First-principles data

formula	symmetry	case	functional	result
MgHg2SeTe2	Immm	on the lattice of MgCd2SeTe2	PBEsol	mean distance to the nearest neighbour 2.867 Å; mean distance from the Hg site to its 6 nearest neighbours 2.943 Å
Ta5Rh	Cmmm, no. 65	+3% strain along [100], no Poisson relaxation	r2SCAN	mean distance to the nearest neighbour 2.808 Å; shortest distance from Ta to its first shell of neighbours 2.788 Å; longest distance from Ta to its first shell of neighbours 3.375 Å
Pd2Cu2Sn	C2/m	+3% biaxial strain in the (001) plane, other dimensions held	r2SCAN	mean distance to the nearest neighbour 2.658 Å; shortest distance from Pd to its first shell of neighbours 2.720 Å; longest distance from Pd to its first shell of neighbours 2.972 Å
RhPdAs	P-62m	+2% uniaxial strain along [0001], other dimensions held	r2SCAN	mean distance to the nearest neighbour 2.471 Å; shortest distance from As to its first shell of neighbours 2.405 Å; longest distance from As to its first shell of neighbours 2.741 Å
Hf5Ga3	P63/mcm	on the lattice of Y5Ga3	r2SCAN	mean distance to the nearest neighbour 2.991 Å; mean distance from the Hf site to its first shell of neighbours 3.103 Å
MgLa2TaO6	R-3, no. 148	-3% biaxial strain parallel to (11-20), zero out-of-plane strain	r2SCAN	mean distance to the nearest neighbour 2.077 Å; shortest distance from La to its first shell of neighbours 2.390 Å; longest distance from La to its first shell of neighbours 2.406 Å
Sc4SeTe2	R-3m, no. 166	+1% biaxial strain parallel to (11-20), zero out-of-plane strain	PBEsol	mean distance to the nearest neighbour 2.825 Å; shortest distance from Se to its first shell of neighbours 2.691 Å; longest distance from Se to its first shell of neighbours 2.701 Å
In5GaN5As	Cm, no. 8	+2% biaxial strain parallel to (001), zero out-of-plane strain	r2SCAN	mean distance to the nearest neighbour 2.185 Å; shortest distance from Ga to its first shell of neighbours 2.047 Å; longest distance from Ga to its first shell of neighbours 2.153 Å
ScPt2Sn	Cmcm, no. 63	keeping the ScPt2Ge lattice	r2SCAN	mean distance to the nearest neighbour 2.630 Å; mean distance from the Sn site to its 9 nearest neighbours 2.697 Å
FeCo4Pt	P6/mmm, no. 191	+3% shear deformation between [0001] and [11-20]	r2SCAN	mean distance to the nearest neighbour 2.399 Å; shortest distance from Fe to its first shell of neighbours 2.525 Å; longest distance from Fe to its first shell of neighbours 2.675 Å
C6H2Cl2N2O	P212121, no. 19	keeping the C6H2Br2N2O lattice	r²SCAN+D3(BJ)	mean distance to the nearest neighbour 1.317 Å; mean distance from the Cl site to its first shell of neighbours 1.712 Å
PuGa	I4/mmm, no. 139	+2.25% strain along [110], no Poisson relaxation	PBEsol	mean distance to the nearest neighbour 2.853 Å; shortest distance from Ga to its first shell of neighbours 2.648 Å; longest distance from Ga to its first shell of neighbours 2.648 Å
Li2HgGeS2Se2	Fmm2	on the lattice of Li2HgSiS2Se2	HSE06	mean distance to the nearest neighbour 2.341 Å; mean distance from the Ge site to its 4 nearest neighbours 2.285 Å
Ta5WCo4	P4/mmm, no. 123	keeping the Ta5WMo4 lattice	r2SCAN	mean distance to the nearest neighbour 2.780 Å; mean distance from the Co site to its 8 nearest neighbours 2.779 Å
MgV2O5	Cmcm, no. 63	+2.4% strain along [001], no Poisson relaxation	r2SCAN	mean distance to the nearest neighbour 1.809 Å; shortest distance from O to its first shell of neighbours 1.634 Å; longest distance from O to its first shell of neighbours 2.038 Å
Pb4GeS2Se3	R3m, no. 160	keeping the Pb4SnS2Se3 lattice	r2SCAN	mean distance to the nearest neighbour 2.916 Å; mean distance from the Ge site to its 6 nearest neighbours 2.897 Å